Computed values

Calculations on SiF2I2* dissociation into SiF2I* and I* on the Si-terminated C49-TiSi2(021) surface (a < c < b) with r2SCAN+rVV10//rev-vdW-DF2 (remark: not checked against measurements; a pose with a barely broken bond is lower) yield a reaction energy with each species adsorbed separately of -1.58 eV.
With RPBE//r2SCAN+rVV10, we obtain for the reaction SiH3(NiPr2) → SiH3* + NiPr2* (dissociative adsorption) on Ru(0001) with a 0.25 ML p(2×2) O overlayer in hcp hollow sites (in-plane supercell area 1.01 nm²) (remark: not checked against measurements; other bonds change too) a reaction energy relative to the separated reactants of 1.15 eV.
With ωB97M-V//r2SCAN+rVV10 with a CCSD(T) cluster correction, we obtain for the reaction SiH2Cl* + H* → SiH2* + HCl(g) (elimination from an adsorbed fragment; the group's Cl leaves with the other site's H, and its Si atom bonds to that site) at neighbouring atoms of two dimers in one row (Si-SiH2Cl and Si-H) on otherwise H-covered Si(001)-2×1 (2.36 nm² cell) (remark: not checked against measurements) an E_rxn to fully separated products of 2.12 eV, an E_rxn, adsorbed final state, no desorption of 1.94 eV and an energy of desorption of the gaseous product of 0.18 eV.
Calculations on the reaction [C2H3O2]* + Ru(cymene)(chd) → [C2H3O2]Ru(cymene)* + chd (Ru(cymene)(chd) = (1,3-cyclohexadiene)(p-cymene)ruthenium) at a full inhibitor layer of acetic acid (bound by AcOH + OH* → C2H3O2* + H2O; 3.4 per nm²), less one molecule per cell, on a-SiO2 slab with 4.1 surface OH per nm² (in-plane cell area 1.45 nm²) with optB88-vdW//r2SCAN+rVV10 (remark: not checked against measurements; one patch of a glass that a learned potential made; the slab has a lower form) yield a ΔE_rxn (separated reactants → separated products) of 1.33 eV.
With HSE06-D3(BJ)//r2SCAN+rVV10, we obtain for the reaction O-H* + O-SiH2(NHtBu)* → (O)2SiH2* + tBuNH2 (later ligand exchange; following O-H* + SiH2(NHtBu)2 → O-SiH2(NHtBu)* + tBuNH2; the grafted Si is bonded to one O of the surface) on hydroxylated α-Al2O3 substrate, (0001) face, bridging OH site density 15.3 nm⁻² (in-plane supercell area 1.37 nm²) (remark: not checked against measurements; the by-product is still bonded) an E_rxn, adsorbed final state, no desorption of 0.53 eV.
With rev-vdW-DF2, we obtain for the reaction Mo((CH3)3CN)2Cl2* + SiH3* → Mo((CH3)3CN)2Cl* + SiH3Cl* on Mo(110) (remark: this method puts whole depositions too far uphill) a reaction energy with each species adsorbed separately of 0.83 eV.
Calculations on the loss of one H atom from adsorbed CH2CCHCCH2 to the Ni/Si-terminated NiSi(111) surface, leaving CH2CCHCCH* and H* with r2SCAN+rVV10//rev-vdW-DF2 (remark: not checked against measurements) yield a reaction energy with each species adsorbed separately of -0.23 eV.
Calculations on *TaI5 + *AlH2 → *TaI4 + *AlH2I on Al-terminated Al3Ta(110) with optB88-vdW//rev-vdW-DF2 (remark: this method puts whole depositions too far uphill) yield a reaction energy with each species adsorbed separately of -1.74 eV.
Calculations on *CHCHCHCHC + *O → *CCHCHCHC + *OH on Ir(111) with r2SCAN+rVV10//rev-vdW-DF2 (remark: not checked against measurements) yield a reaction energy with each species adsorbed separately of 0.08 eV.
Calculations on the reaction C3H9OSi* + H* → C3H10OSi at a full inhibitor layer of (dimethylamino)trimethylsilane (bound by SiMe3(NMe2) + H* → SiC3H9* + C2H7N; 2.8 per nm²) on model native oxide of Cu: Cu2O(100), bridging OH coverage 5.6 per nm² (in-plane cell area 1.43 nm²) with optB88-vdW//r2SCAN+rVV10 (remark: r2SCAN+rVV10 missed its lab check on layers' densities and losses) yield a ΔE_rxn to the adsorbed products of 1.91 eV, a reaction energy ΔE, products fully separated of 3.08 eV and an energy required to desorb the gaseous product of 1.17 eV.
Calculations on Al(C2H5)3I* → Al(C2H5)2I* + C2H5* on Al/Sc-terminated Al3Sc(111) with r2SCAN+rVV10//rev-vdW-DF2 (remark: this method puts whole depositions too far uphill; an adsorbate has partly split) yield a reaction energy with each species adsorbed separately of -0.83 eV.
Calculations on the reaction Al(dmap)Cl* → AlCl* + dmap* on Al-terminated θ-CuAl2(001) (dmap: 1-dimethylamino-2-propoxide) with r2SCAN+rVV10//rev-vdW-DF2 (remark: this method puts whole depositions too far uphill) yield a reaction energy with each species adsorbed separately of 0.36 eV.
With PBE0-D3(BJ) on r2SCAN+rVV10 geometries, we obtain for the reaction Si-Si + HF → Si-F + H-Si of one molecule with one Si-Si bond in hydrogenated a-SiC containing 42 atom % H (Si40C44H60 supercell) (minimum from a search over such bonds) (remark: the same calculation in r2SCAN+rVV10 missed its lab check on reaction energies; the glass is a bond-switching model) a net reaction energy E_rxn (reference: molecule in vacuum and empty glass matrix, negative values favorable) of -1.92 eV.
Calculations on the surface reaction NH* + O* → OH* + N* on the Si-terminated tetragonal MoSi2(112) surface with rev-vdW-DF2 (remark: not checked against measurements; the surface itself rearranges) yield a reaction energy with each species adsorbed separately of 0.05 eV.
Calculations on dissociation of adsorbed SiH2Br2 into SiH2Br* and Br* on Si-terminated t-WSi2(112) (tetragonal) with rev-vdW-DF2 (remark: not checked against measurements) yield a reaction energy with each species adsorbed separately of -1.35 eV.
With HSE06-D3(BJ)//r2SCAN+rVV10, we obtain for the reaction N-H* + SiH2Cl2 → N-SiHCl2* + H2 (first ligand exchange) on β-Si3N4(0001) with 6.0 NH2 and 6.0 NH per nm² (1.50 nm² cell) (remark: not checked against measurements; other bonds change too) a ΔE_rxn (separated reactants → separated products) of -1.09 eV, a ΔE (separated reactants → adsorbed products, before desorption) of -1.17 eV and a volatile by-product desorption energy of 0.08 eV.
With RPBE//rev-vdW-DF2, we obtain for *H2O + *Br → *HBr + *OH on W(110) (remark: not checked against measurements) a reaction energy with each species adsorbed separately of 1.26 eV.
With rev-vdW-DF2, we obtain for the reaction Ir(C2H4)2(Cp)* → Ir(cyclo[CCHCHCHCH])(C2H4)2* + H* on Si-terminated IrSi(011) (axes b < a < c) (remark: this method puts whole depositions too far uphill; an adsorbed state has a lower form, perhaps behind a barrier) a reaction energy with each species adsorbed separately of -1.45 eV.
With optB88-vdW//r2SCAN+rVV10, we obtain for the reaction MoCl5 → MoCl4* + Cl* at a full inhibitor layer of acetylacetone (enol) (bound by Hacac → C5H7O2* + ½ H2; 3.4 per nm²) on clean (100) surface of TiN (in-plane cell area 1.78 nm²) (remark: not checked against measurements; a product has no bond to the surface, and might desorb) a reaction energy to the adsorbed products, relative to the separated reactants of -1.79 eV.
Calculations on HCO(ads) → CO(ads) + H(ads) on Si-terminated NiSi2(111) with RPBE//rev-vdW-DF2 (remark: not checked against measurements) yield a reaction energy with each species adsorbed separately of 0.24 eV.
Calculations on the elementary step Ta(NH)Cl4* → TaNCl4* + H* on the N-terminated (10-11) surface of ε-phase TaN with optB88-vdW//rev-vdW-DF2 (remark: this method puts whole depositions too far uphill; a bond is so stretched that an adsorbate may be little more than its pieces) yield a reaction energy with each species adsorbed separately of 0.24 eV.
Calculations on the reaction In-O + H2O → In-OH + H-O of one molecule with one In-O bond in amorphous InGaZnO4 (at one 2.19 Å bond picked as typical, with the attacked In bonded to 6 O, and the leaving O to 4 In at angles of 108°, 112° and 139° to the bond) with r2SCAN on r2SCAN+rVV10 geometries (remark: the same calculation in r2SCAN+rVV10 missed its lab check on reaction energies; a learned potential made the glass; other bonds change too; the search is unsure in glasses with a metal; the attacked bond doesn't fully break) yield a net reaction energy E_rxn (reference: molecule in vacuum and empty glass matrix, negative values favorable) of 0.80 eV.
With rev-vdW-DF2, we obtain for CH3C(O)2N(ads) → CH3C(O)N(ads) + O(ads) on the Cu(111) surface (remark: not checked against measurements) a reaction energy with each species adsorbed separately of -1.30 eV.
With r2SCAN+rVV10//rev-vdW-DF2, we obtain for the reaction Al(Me-amd)(CH3)2* → Al(Me-amd)(CH3)* + CH3* on Al/Rh-terminated RhAl(110) (Me-amd: N,N'-dimethylacetamidinate) (remark: this method puts whole depositions too far uphill) a reaction energy with each species adsorbed separately of -0.37 eV.
Calculations on the reaction [C6H5S]* + Hf(NMe2)4 → NMe2* + [C6H5S]Hf(NMe2)3 (Hf(NMe2)4 = tetrakis(dimethylamido)hafnium) at a full inhibitor layer of benzenethiol (bound by PhSH + OH* → C6H5S* + H2O; 4.2 per nm²), less one molecule per cell, on a-HfO2 slab with 6.7 surface OH per nm² (in-plane cell area 1.19 nm²) with optB88-vdW//r2SCAN+rVV10 (remark: not checked against measurements; one patch of a glass that a learned potential made) yield a reaction energy to the adsorbed products, relative to the separated reactants of -1.02 eV.
With RPBE//rev-vdW-DF2, we obtain for MoOCl(ads) → MoO(ads) + Cl(ads) on Si-terminated Mo5Si3(110) (remark: this method puts whole depositions too far uphill) a reaction energy with each species adsorbed separately of -0.26 eV.
With HSE06-D3(BJ)//r2SCAN+rVV10 with a ωB97M-V cluster correction, we obtain for the reaction Cl* + H* → HCl(g) (recombinative desorption) at neighbouring atoms of two dimers in one row (Si-Cl and Si-H) on Si(001)-2×1 with H termination outside the reaction site and one C substituted for the first atom's dimer partner (in-plane supercell area 2.36 nm²) (remark: not checked against measurements; a state with two lone dangling bonds may have a lower, spin-polarized form) an E_rxn, adsorbed final state, no desorption of 3.23 eV.
Calculations on the reaction HfCp2Me2 → Hf(C5H5)2Me* + Me* (HfCp2Me2 = bis(cyclopentadienyl)dimethylhafnium) on bare Pt(111) surface (in-plane cell area 1.07 nm²) with optB88-vdW//r2SCAN+rVV10 (remark: not checked against measurements; its electronic state is in doubt) yield a reaction energy to the adsorbed products, relative to the separated reactants of -2.69 eV.
With RPBE//r2SCAN+rVV10, we obtain for the etch step (*Si)SiF3 + HF(g) → *SiH + SiF4(g) (HF breaking the last Si-Si back bond; once the site has reacted with 2 HF) on Si0.5Ge0.5(100)-2×1 with one H saturating the dangling bond of each dimer atom (initial-state bond distances at the Si site: 1.58, 1.59 and 1.59 Å to F, 2.33 Å to another Si, with the 2.33 Å bond breaking, surface cell of 1.22 nm²) (remark: not checked against measurements; may include the relief of strain in an etched pit; one random arrangement of the alloy) a ΔE (separated reactants → separated products) of -1.73 eV, an energy of the adsorbed products relative to the separated reactants of -1.55 eV and a desorption energy E_des of the volatile product of -0.17 eV.
Calculations on SiHCl2(ads) → SiCl2(ads) + H(ads) on Si-terminated TaSi2(10-12) with rev-vdW-DF2 (remark: not checked against measurements) yield a reaction energy with each species adsorbed separately of -0.10 eV.
Calculations on the reaction SiHSiH3(g) + H* → SiH2(SiH3)* (insertion in a surface bond) at a surface Sn atom next to Ge on H-passivated Ge(001)-(2×1) (in-plane supercell area 2.56 nm²) with ωB97M-V//r2SCAN+rVV10 (remark: not checked against measurements; a structure isn't fully relaxed) yield a reaction energy relative to the separated reactants of -2.97 eV.
With r2SCAN+rVV10//rev-vdW-DF2, we obtain for the N2H4* → 2 NH2* step on Rh(111) bearing an adlayer of 4.0 NH/nm² (slab cell with a surface area of 1.01 nm²) (remark: not checked against measurements; the slab's lower magnetic state isn't used) a reaction energy with each species adsorbed separately of -1.35 eV.